Calculated properties

1. Si₂CGe (Cmm2, orthorhombic), +3% axial strain along [001] at fixed cross-section: r2SCAN meta-GGA density of states within about 0.4 eV of the Fermi energy 0.044 states/eV per atom, energy difference ΔE with respect to the unstrained lattice 8.974 meV/atom, σ (uniaxial, tension positive) 6.399 GPa